Computed values

When orthorhombic Nb8Sn3AuC4 (Imm2) is calculated with DFT (PBEsol) (remark: doubtful), the energy of mixing from Nb2AuC and Nb2SnC in the P63/mmc structure is -10.17 meV/atom.